Formula  Space group  Functional  ΔH_f [eV per atom]  observed
BaO2 (barium peroxide)  Cmcm, orthorhombic  GGA-PBEsol  -1.93  BaO2 (I4/mmm): formation enthalpy = -629.7 kJ/mol, or -2.175 eV/atom (298 K)